Computed values

crystal & case & functional & remark & VBM depth below vacuum [eV] \\
\hline
GaTe & two-dimensional crystal & r2SCAN & - & 5.51 \\
Al4TeSe2S & two-dimensional crystal, under an in-plane biaxial strain of +6% & PBE+D3(BJ) & doubtful & 5.55 \\
WSe2 & two-dimensional crystal, using the WS2 cell parameters & PBE & - & 4.94 \\
Sb2STe2 & two-dimensional crystal & r2SCAN+D3(BJ) & doubtful & 4.93 \\
WMoS4 & two-dimensional crystal, uniaxial ΔL/L0 = +2% along the in-plane direction orthogonal to a shortest lattice vector & PBE & - & 5.72 \\
As4P3Br3 & two-dimensional crystal & PBEsol & doubtful & 5.42 \\
Ga6Te3Se2S & sheet, +1.5% uniaxial strain along a shortest lattice vector & r2SCAN & doubtful & 5.74 \\
ZnHgBr4 & two-dimensional crystal & PBEsol & - & 6.75 \\
SnSe & two-dimensional crystal & HSE06 & doubtful & 6.71 \\
WMoO6 & two-dimensional crystal, under an in-plane biaxial strain of -1% & r2SCAN & doubtful & 8.93 \\
Sb2Br2ClI3 & two-dimensional crystal & MS2 & doubtful & 6.56 \\
GeSe & sheet, +2.4% uniaxial strain along a shortest lattice vector & HSEsol & - & 4.69 \\
Sb8Se6Te5S & two-dimensional crystal & PBE & doubtful & 4.46 \\
WMoSe4 & two-dimensional crystal, using the WMoS4 cell parameters & LDA & - & 5.33 \\
ScGe2SbS5 & two-dimensional crystal & r2SCAN & doubtful & 6.58 \\
MoS2 & two-dimensional crystal & HSE06 & - & 6.30 \\
WSeS & two-dimensional crystal & HSE06@PBE & doubtful & 5.40 \\
In2SeS & two-dimensional crystal, under an in-plane biaxial strain of +2.4% & HSE06@PBE & doubtful & 6.62 \\
Bi3SbS6 & sheet & PBEsol & doubtful & 6.14 \\
AsSbSeTe2 & two-dimensional crystal, under an in-plane biaxial strain of +1.5% & PBE & - & 5.06 \\
PbZnSe2 & two-dimensional crystal, under an in-plane biaxial strain of +1.5% & LDA & doubtful & 6.26 \\
ZnCl2 & two-dimensional crystal, under an in-plane biaxial strain of +1% & r2SCAN+D3(BJ) & - & 8.22 \\
Bi2Sb2SeTe5 & two-dimensional crystal & PBE & doubtful & 5.26 \\
SnO & two-dimensional crystal & PBE & - & 5.34 \\